Computed values

We ran rev-vdW-DF2 on an ordered monolayer of the aminosilane C16H21NSi (O-H* + R-SiMe2(NMe2) → O-SiMe2R* + HNMe2, R = biphenyl-4-yl) on (0001)-oriented α-Al₂O₃ with a hydroxylated surface (15.3 bridging OH sites/nm²) (3.41 molecules/nm², 2 per cell) (remark: includes a rearrangement of the surface) and found that its number of adsorbate–surface bonds averaged over the molecules is 1 per molecule and its mean bond length between adsorbate Si and surface O is 1.66 Å.